Q: What does PBEsol give for the band of the O-H stretch of hydrogen-bonded OH bonded to two Al (one mode per cell) at the reacting site before the step Ru(chd)(CO)3 → Ru(chd)(CO)2* + CO (chd = 1,3-cyclohexadiene) on hydroxylated α-Al<sub>2</sub>O<sub>3</sub>(0001) slab bearing 15.3 bridging OH per square nanometer of surface (simulation cell of 1.4 nm²) (remark: not checked against measurements)?
A: The I<sub>IR</sub> per cell (E ⊥ surface) is 0.2 km/mol.

Q: What does ωB97M-V//ωB97X-D3(BJ) give for the gas-phase dissociative electron attachment e⁻ + BMe2(dmae) → BMe2 + dmae⁻ (dmae: 2-dimethylaminoethoxo) (remark: not checked against measurements)?
A: The thermodynamic energy threshold E<sub>thr</sub> at 0 K is 4.24 eV.